DFT results

- Ge(BF4)2 [C2]: r2SCAN+rVV10 E_f -2.8 eV per atom
- MgCr4Se8 [F-43m]: r²SCAN E_f -0.8 eV per atom
- KYHgS3 [Cmcm]: r2SCAN+rVV10 E_f -1.5 eV per atom
- Rh4CuAl5 [P4/mmm]: r²SCAN E_f -1.0 eV per atom
- CsLiBeCl4 [P2_1/m]: r2SCAN+rVV10 E_f -2.1 eV per atom
- TaNb2Ru3 [Pmma]: r²SCAN E_f -0.3 eV per atom
- Ni2PtNpO8 [Cmmm]: r2SCAN+U E_f -1.6 eV per atom
- Sr2UPuO6 [P2_1/c]: r2SCAN+U E_f -3.5 eV per atom
- SrCaLa2Se4 [P2/m]: r2SCAN+rVV10 E_f -2.3 eV per atom
- Cu2FeGeS4 [Pmn21]: r²SCAN E_f -0.5 eV per atom
- Ta2Rh3Pt4 [C2/m]: r²SCAN E_f -0.6 eV per atom
- Hf5Rh4Zn [P4/mmm]: r²SCAN E_f -0.8 eV per atom
- Ag5TeSe4 [P-1]: r²SCAN E_f 0.0 eV per atom
- Mg2Zn [P6_222]: r²SCAN E_f -0.1 eV per atom
- ZrNbAu [P4/nmm]: r²SCAN E_f -0.4 eV per atom
- UGeSe4 [P2/m]: r2SCAN+rVV10 E_f -0.7 eV per atom
- CeNdOsI [R3m]: r2SCAN+rVV10 E_f -0.7 eV per atom
- C8H10MnN12 [P-1]: r2SCAN+rVV10 E_f 0.0 eV per atom
- ZrNb(PO4)3 [R3c]: r²SCAN E_f -2.8 eV per atom
- ScTi4Ir5 [P4/mmm]: r²SCAN E_f -1.0 eV per atom
- Rb2TlLaBr6 [P21/c]: r2SCAN+rVV10 E_f -1.9 eV per atom
- Fe4Ni15Pt [P4/mmm]: r²SCAN E_f -0.1 eV per atom
- NaNpCl5 [C2/c]: r2SCAN+rVV10 E_f -2.1 eV per atom
- Ni2Pd [Fd-3m]: r²SCAN E_f 0.1 eV per atom
- Pd4Sn3 [I4/mmm]: r²SCAN E_f -0.4 eV per atom
- Na2RhTeO6 [R3]: r²SCAN E_f -1.4 eV per atom
- NaLiNpF6 [P-31c]: r²SCAN E_f -3.6 eV per atom
- K3LiCr2O8 [P-3m1]: r²SCAN E_f -2.1 eV per atom
- Mg4Zn3 [P63/m]: r²SCAN E_f 0.0 eV per atom
- Y2Ni2Zn [C2/c]: r²SCAN E_f -0.4 eV per atom
- Tl3Zn2CrF9 [C2/m]: r2SCAN+U E_f -2.4 eV per atom
- Rb5AuO2 [Cmcm]: r2SCAN+rVV10 E_f -0.9 eV per atom